DFT results

When AlF* → Al* + F* on Rh(111) is calculated with optB88-vdW//rev-vdW-DF2 (remark: this method puts whole depositions too far uphill), the ΔrE for separately adsorbed species is 2.15 eV.

When H transfer from N2H4* to hfac* to form Hhfac* and NH2NH* on the Cu(111) surface (Hhfac: hexafluoroacetylacetone (enol), hfac: hexafluoroacetylacetonate) is calculated with optB88-vdW//rev-vdW-DF2 (remark: not checked against measurements), the ΔrE for separately adsorbed species is 0.22 eV.

We ran HSE06 on r2SCAN+rVV10 geometries on a free-standing (101) film of 5 cation layers cut from non-polar orthorhombic (Pbcn) Hf0.5Zr0.5O2 (indexed on a 4.9 × 5.7 × 5.2 Å cell, Hf and Zr in alternate planes, bare) (remark: this method missed its lab check; it may have no barrier to the lower form; only metastable; the k-mesh can miss a band edge) and found that its ionisation potential from the bulk valence band maximum at the higher-vacuum-level face is 7.63 eV and its ionisation energy I from bulk Ev at the face with lower E_vac is 7.24 eV.

When the nearest metal to an H on metal at an O vacancy holding one H (charge -1; with two electrons trapped on metals) in InGaZnO4 quenched into the amorphous state at 270 K ps⁻¹ is calculated with HSE06 ΔSCF on r2SCAN geometries (remark: not checked against measurements; a learned potential made the glass; without the cell's charged background, about 0.2 eV higher per unit of positive charge; most sites may ionize in a larger cell; some sites aren't minima in HSE06; some sites include a lasting rearrangement of the glass; most sites are probably less stable than at charge +1), the Ga 2p XPS binding-energy shift from the element's average in the defect-free film (mean over 13 Ga-occupied sites) is -0.18 eV, the ΔEB(Ga 2p) relative to the Ga average in the defect-free film (minimum of 13 Ga sites) is -0.81 eV, the maximum ΔEB(Ga 2p) over 13 Ga-occupied sites, referenced to the mean for Ga in the defect-free film is 0.12 eV, the Ga 2p XPS binding energy shift from the gallium average of the defect-free film, mean of the 9 sites coordinated to 3 O and 1 H is -0.23 eV and the Ga 2p XPS binding energy shift from the gallium average of the defect-free film, mean of the 3 sites coordinated to 4 O and 1 H is -0.07 eV.